Simulation summary

With ωB97M-V/C-PCM//B3LYP-D4, we obtain for the aqueous cleavage of the Si-C bond of SiF3-CH3 (a cluster model of a low-k organosilicate) by F⁻ (no further explicit waters, etchant at 1 mol/L, associative path) (remark: this method missed its lab check; no saddle was found, so a constrained structure stands in for it; with so few waters the separated reactants lie too high, so the etchant seems too reactive) a Gibbs energy of the second transition state relative to the separated reactants (Si-C breaks, 25 °C) of 161.9 kJ/mol.

With ωB97M-V/C-PCM//B3LYP-D4, we obtain for Si-Si bond cleavage in Si(SiH3)2(OH)-SiH3 (a cluster model of silicon) by HF in aqueous solution (1 further explicit water, etchant at 1 mol/L, associative path) (remark: this method missed its lab check; no saddle was found, so a constrained structure stands in for it) a G_TS2 − ΣG(isolated reactants) at 25 °C (cleavage of the Si–Si bond and transfer of H) of 153.5 kJ/mol.

With r²SCAN-D4/SMD//B3LYP-D4, we obtain for the H2PO4⁻-assisted reaction SiF3-OSi(OH)3 + H2O (aq, Si-O cleavage, SiO2 cluster model) (plus 3 explicit H2O, etchant conc. 1 M, proceeding associatively) (remark: this method missed its lab check; in ωB97M-V/SMD it lies below a neighboring minimum, so is no barrier from that side) a ΔG of TS2 vs. separated reactants (H transfer, 25 °C) of -21.4 kJ/mol and a Gibbs energy ΔG of transition state 3 (hydrogen transfer step) with respect to infinitely separated reactants at 25 °C of 7.6 kJ/mol.

Calculations on Si-Si bond cleavage in Si(SiH3)2F-SiH3 (a cluster model of silicon) by HF in aqueous solution (plus 3 explicit H2O, etchant conc. 1 M, proceeding associatively) with ωB97M-V/C-PCM//B3LYP-D4 (remark: this method missed its lab check; the vibrations don't confirm a saddle) yield a G_TS2 − ΣG(isolated reactants) at 25 °C (cleavage of the Si–Si bond and transfer of H) of 100.2 kJ/mol.

With PBE0-D3(BJ)/SMD//B3LYP-D4, we obtain for the aqueous cleavage of the Si-Ge bond of Si(OSiH3)2(GeH3)-GeH3 (a cluster model of SiGe under its native oxide) by water (3 further explicit waters, in pure water, direct path with no adduct) (remark: this method missed its lab check; in ωB97M-V/SMD it lies below a neighboring minimum, so is no barrier from that side) a ΔG of TS2 vs. separated reactants (H transfer, 25 °C) of 43.7 kJ/mol.

Calculations on the aqueous reaction SiF3-NHSiH3 + F⁻ + NH4⁺ (Si–N cleavage, silicon nitride cluster model) (3 additional explicit water molecules, 1 M preassociated etchant, associative pathway) with ωB97M-V/SMD//B3LYP-D4 (remark: this method missed its lab check; in ωB97M-V/SMD it lies below a neighboring minimum, so is no barrier from that side) yield a ΔG_TS2 relative to the free reactants (Si-O bond forming, T = 25 °C) of 1.4 kJ/mol and a free energy of TS4 (2 hydrogen transfers) relative to the isolated reactants at 25 °C of -30.5 kJ/mol.

Calculations on the aqueous cleavage of the Si-N bond of Si(OSiH3)2(OH)-NHSiH3 (a cluster model of silicon oxynitride) by HF (3 further explicit waters, etchant at 1 mol/L, associative path) with r²SCAN-D4/SMD//B3LYP-D4 (remark: this method missed its lab check; in ωB97M-V/SMD it lies below a neighboring minimum, so is no barrier from that side) yield a ΔG of TS2 vs. separated reactants (H transfer, 25 °C) of 32.6 kJ/mol.

Calculations on the aqueous cleavage of the Si-Ge bond of Si(GeH3)(OH)2-GeH3 (a cluster model of SiGe) by acid hydrolysis with H3O⁺ (3 further explicit waters, etchant at 1 mol/L, direct path with no adduct) with ωB97M-V/SMD//B3LYP-D4 (remark: this method missed its lab check; in ωB97M-V/SMD it lies below a neighboring minimum, so is no barrier from that side; probably too high, as the hydronium must stay beside the bond) yield a G_rel of the 2nd TS (2 H transfers, T = 25 °C, zero at isolated reactants) of 103.7 kJ/mol.

Calculations on the aqueous cleavage of the Si-As bond of Si(OH)3-AsH2 (a cluster model of arsenic-doped silicon) by F⁻ (plus 3 explicit H2O, etchant conc. 1 M, proceeding associatively) with r²SCAN-D4/SMD//B3LYP-D4 (remark: this method missed its lab check; in ωB97M-V/SMD it lies below a neighboring minimum, so is no barrier from that side) yield a Gibbs energy of the Si–As cleavage transition state (TS2) at 25 °C measured from the reactants at infinite separation of 22.1 kJ/mol.

Calculations on the scission of the Si-N bond of Si(NH2)2F-NHSiH3 (a Si3N4 model cluster) by HF2⁻ in aqueous solution (1 further explicit water, etchant at 1 mol/L, associative path) with DLPNO-CCSD(T)/CBS//B3LYP-D4 plus ωB97M-V/SMD solvation (remark: this method missed its lab check; in ωB97M-V/SMD it lies below a neighboring minimum, so is no barrier from that side; with so few waters the separated reactants lie too high, so the etchant seems too reactive) yield a G_rel of the 2nd TS (2 H transfers, T = 25 °C, zero at isolated reactants) of 21.2 kJ/mol, a free energy of the H-transfer transition state TS4 relative to the isolated reactants at 25 °C of 22.9 kJ/mol and a ΔG(TS6, Si–N cleavage) vs. separated reactants at 25 °C of 25.6 kJ/mol.

Calculations on Ga-As bond breaking by H2O in the water-solvated Ga(OH)2(H2O)-AsH2 cluster model of GaAs (+2 explicit H2O, pure H2O, hydrolysis) with ωB97M-V/C-PCM//B3LYP-D4 (remark: this method missed its lab check; in ωB97M-V/SMD it lies below a neighboring minimum, so is no barrier from that side; includes the metal's uptake of water; the metal may hold too few waters) yield a Gibbs energy of the Ga–As cleavage transition state (TS2) at 25 °C measured from the reactants at infinite separation of 30.1 kJ/mol.

With ωB97M-V/C-PCM//B3LYP-D4, we obtain for Si-O scission by HF with HOAc (aqueous, SiO2 modeled as the cluster Si(OSiH3)2(OH)-OSiH3) (3 additional explicit water molecules, 1 M preassociated etchant, associative pathway) (remark: this method missed its lab check; in ωB97M-V/SMD it lies below a neighboring minimum, so is no barrier from that side) a ΔG of TS2 vs. separated reactants (H transfer, 25 °C) of 48.9 kJ/mol and a G(TS3, Si-O breaking) − ΣG(isolated reactants) at 25 °C of 49.8 kJ/mol.

With r²SCAN-D4/SMD//B3LYP-D4, we obtain for the aqueous cleavage of the Si-C bond of Si(OH)3-C2H5 (a cluster model of a low-k film, as made or after a plasma) by water (3 further explicit waters, in pure water, dissociative path) (remark: this method missed its lab check; no saddle was found, so a constrained structure stands in for it) a ΔG_TS2 relative to the free reactants (Si-O bond forming, T = 25 °C) of 122.0 kJ/mol.

With ωB97M-V/C-PCM//B3LYP-D4, we obtain for aqueous Ge–O bond hydrolysis in the SiGe oxide cluster model Ge(OH)2F-OSiH3 (+3 explicit H2O, pure H2O, associative) (remark: this method missed its lab check; in ωB97M-V/SMD it lies below a neighboring minimum, so is no barrier from that side) a ΔG of TS2 vs. separated reactants (H transfer, 25 °C) of 4.8 kJ/mol and a Gibbs energy ΔG of transition state 3 (hydrogen transfer step) with respect to infinitely separated reactants at 25 °C of 14.8 kJ/mol.

Calculations on the Ge(SiH3)2F-H + HO2⁻ reaction (Ge-H oxidation in water, cluster model of SiGe) (with 3 extra water molecules treated explicitly, 1 mol L⁻¹ etchant, oxidation via a multistep mechanism) with ωB97M-V/C-PCM//B3LYP-D4 (remark: this method missed its lab check; probably too high, as this functional overestimates saddles with a long O-O bond) yield a Gibbs energy of the second transition state relative to the separated reactants (Ge-O forms, H-O forms, Ge-H breaks, O-O breaks and H transfer, 25 °C) of 89.6 kJ/mol.

With ωB97M-V/C-PCM//B3LYP-D4, we obtain for the scission of the Si-N bond of SiF3-NH2 (a Si3N4 model cluster) by OH⁻ in aqueous solution (plus 3 explicit H2O, etchant conc. 1 M, proceeding associatively) (remark: this method missed its lab check; in ωB97M-V/SMD it lies below a neighboring minimum, so is no barrier from that side) a G_rel of the 2nd TS (2 H transfers, T = 25 °C, zero at isolated reactants) of 6.5 kJ/mol and a free energy of the H-transfer transition state TS4 relative to the isolated reactants at 25 °C of -50.5 kJ/mol.

With ωB97M-V/C-PCM//B3LYP-D4, we obtain for aqueous-phase scission of the silicon–germanium bond in SiH(SiH3)2-GeH3 (a molecular model for SiGe) by HF (plus 3 explicit H2O, etchant conc. 1 M, proceeding associatively) (remark: this method missed its lab check; no saddle was found, so a constrained structure stands in for it; in ωB97M-V/SMD it lies below a neighboring minimum, so is no barrier from that side) a Gibbs energy of the Si–Ge cleavage transition state (TS2) at 25 °C measured from the reactants at infinite separation of 108.0 kJ/mol.

Calculations on the aqueous HF + HCl etch step that breaks the Si-O bond of the SiO2 model cluster Si(OH)3-OSi(OH)3 (3 additional explicit water molecules, 1 M preassociated etchant, associative pathway) with r²SCAN-D4/SMD//B3LYP-D4 (remark: this method missed its lab check; in ωB97M-V/SMD it lies below a neighboring minimum, so is no barrier from that side) yield a ΔG of TS2 vs. separated reactants (H transfer, 25 °C) of 18.2 kJ/mol.

With PBE0-D3(BJ)/SMD//B3LYP-D4, we obtain for cleavage by HF2⁻ in water of the Si–N bond of a corner Si(NH2)-NH unit in the silicon nitride cage cluster Si4(NH)6 with its remaining corners capped by H (plus 3 explicit H2O, etchant conc. 1 M, proceeding associatively) (remark: this method missed its lab check; in ωB97M-V/SMD it lies below a neighboring minimum, so is no barrier from that side) a Gibbs energy of the Si–N cleavage transition state (TS2) at 25 °C measured from the reactants at infinite separation of -11.7 kJ/mol.

With LC-ωPBE-D3(BJ)/SMD//B3LYP-D4, we obtain for Ge-Si bond breaking by H2O in the water-solvated GeH(OH)2-SiH3 cluster model of SiGe (direct mechanism in pure water, no adduct, 3 extra explicit H2O) (remark: this method missed its lab check; in ωB97M-V/SMD it lies below a neighboring minimum, so is no barrier from that side) a G_rel of the 2nd TS (2 H transfers, T = 25 °C, zero at isolated reactants) of 163.1 kJ/mol.

Calculations on aqueous-phase scission of the molybdenum–oxygen bond in MoO2(OH)-OMoO2OH (a molecular model for MoO3) by H2SO4 (pathway with the new ligand coordinating to the metal first, 3 additional explicit waters, preformed etchant complex at 1 mol/L) with PBE0-D3(BJ)/SMD//B3LYP-D4 (remark: this method missed its lab check; no saddle was found, so a constrained structure stands in for it; in ωB97M-V/SMD it lies below a neighboring minimum, so is no barrier from that side; includes the metal's uptake of water; the metal may hold too few waters; forms with a further bridge, which can be much lower, were left out) yield a Gibbs energy of the Mo–O cleavage transition state (TS2) at 25 °C measured from the reactants at infinite separation of 27.5 kJ/mol.

Calculations on the H2SO4-aided reaction of Si(NH2)3-N(SiH3)2 (SiN cluster model) with liquid water to break the Si-N bond (3 additional explicit water molecules, 1 M preassociated etchant, associative pathway) with ωB97M-V/C-PCM//B3LYP-D4 (remark: this method missed its lab check; in ωB97M-V/SMD it lies below a neighboring minimum, so is no barrier from that side) yield a ΔG of TS2 vs. separated reactants (H transfer, 25 °C) of -40.7 kJ/mol.

Calculations on the aqueous cleavage of the Si-B bond of SiH2(OH)-BH3⁻ (a cluster model of boron-doped silicon) by HF (1 M etchant, +3 explicit H2O, direct reaction, no adduct formed) with ωB97M-V/SMD//B3LYP-D4 (remark: this method missed its lab check; no saddle was found, so a constrained structure stands in for it) yield a Gibbs energy of the second transition state relative to the separated reactants (Si-F forms and Si-B breaks, 25 °C) of 46.3 kJ/mol.

With ωB97M-V/SMD//B3LYP-D4, we obtain for the aqueous oxidation of the Si-C bond of Si(OH)3-CH3 (a cluster model of a low-k organosilicate) by peracetic acid (with 3 extra water molecules treated explicitly, 1 mol L⁻¹ etchant, oxidation via a multistep mechanism) (remark: this method missed its lab check; probably too high, as this functional overestimates saddles with a long O-O bond) a Gibbs energy of the second transition state relative to the separated reactants (C-O forms, Si-C breaks, O-O breaks and H transfer, 25 °C) of 160.8 kJ/mol.

With PBE0-D3(BJ)/SMD//B3LYP-D4, we obtain for the ethylenediamine-assisted Si–Ge hydrolysis step in the aqueous etching of SiGe (modeled by the Si(GeH3)(OH)2-GeH3 cluster) (plus 3 explicit H2O, etchant conc. 1 M, proceeding associatively) (remark: this method missed its lab check; in ωB97M-V/SMD it lies below a neighboring minimum, so is no barrier from that side) a Gibbs energy of the Si–Ge cleavage/H-transfer transition state TS2 at 25 °C relative to the reactants at infinite separation of 26.1 kJ/mol.

Calculations on the scission of the Si-N bond of Si(NH2)3-NHSi(NH2)3 (a Si3N4 model cluster) by OH⁻ in aqueous solution (plus 3 explicit H2O, etchant conc. 1 M, proceeding associatively) with PBE0-D3(BJ)/SMD//B3LYP-D4 (remark: this method missed its lab check; in ωB97M-V/SMD it lies below a neighboring minimum, so is no barrier from that side) yield a ΔG of TS2 vs. separated reactants (H transfer, 25 °C) of 35.6 kJ/mol.

Calculations on the Si-C hydrolysis step in acidic wet etching of low-k OSG (modeled by the Si(CH3)2(OH)-CH3 cluster) with aqueous H3O⁺ (with 3 extra water molecules treated explicitly, 1 mol L⁻¹ etchant, via a dissociative pathway) with LC-ωPBE-D3(BJ)/SMD//B3LYP-D4 (remark: this method missed its lab check; in ωB97M-V/SMD it lies below a neighboring minimum, so is no barrier from that side; probably too high, as the hydronium must stay beside the bond) yield a ΔG of TS2 vs. separated reactants (H transfer, 25 °C) of 121.3 kJ/mol.

Calculations on the aqueous cleavage of the Si-O bond of Si(OH)2F-OSiH3 (a cluster model of SiO2) by water (3 further explicit waters, in pure water, associative path) with r²SCAN-D4/SMD//B3LYP-D4 (remark: this method missed its lab check; in ωB97M-V/SMD it lies below a neighboring minimum, so is no barrier from that side) yield a ΔG of TS2 vs. separated reactants (H transfer, 25 °C) of 34.0 kJ/mol.

With LC-ωPBE-D3(BJ)/SMD//B3LYP-D4, we obtain for Si-Ge bond breaking by H2O in the water-solvated SiH(SiH3)2-GeH3 cluster model of SiGe (direct mechanism in pure water, no adduct, 3 extra explicit H2O) (remark: this method missed its lab check; in ωB97M-V/SMD it lies below a neighboring minimum, so is no barrier from that side) a ΔG of TS2 vs. separated reactants (H transfer, 25 °C) of 146.3 kJ/mol.

With DLPNO-CCSD(T)/CBS//B3LYP-D4 plus ωB97M-V/SMD solvation, we obtain for the NH3-aided reaction of Si(OH)3-NH2 (SiN cluster model) with liquid water to break the Si-N bond (plus 3 explicit H2O, etchant conc. 1 M, proceeding associatively) (remark: this method missed its lab check; in ωB97M-V/SMD it lies below a neighboring minimum, so is no barrier from that side) a ΔG of TS2 vs. separated reactants (H transfer, 25 °C) of 17.4 kJ/mol.

Calculations on Si–Si bond cleavage by water in the Si cluster model SiH(SiH3)2-SiH3 in the aqueous phase (direct mechanism in pure water, no adduct, 3 extra explicit H2O) with PBE0-D3(BJ)/SMD//B3LYP-D4 (remark: this method missed its lab check; in ωB97M-V/SMD it lies below a neighboring minimum, so is no barrier from that side) yield a G_rel of the 2nd TS (2 H transfers, T = 25 °C, zero at isolated reactants) of 123.6 kJ/mol.

With ωB97M-V/C-PCM//B3LYP-D4, we obtain for the nucleophilic cleavage by F⁻ of the Si–N bond in the Si(NHSiH3)3-NH2 cluster model of Si3N4 in aqueous media (plus 3 explicit H2O, etchant conc. 1 M, proceeding associatively) (remark: this method missed its lab check; in ωB97M-V/SMD it lies below a neighboring minimum, so is no barrier from that side) a ΔG of TS2 vs. separated reactants (H transfer, 25 °C) of 36.8 kJ/mol.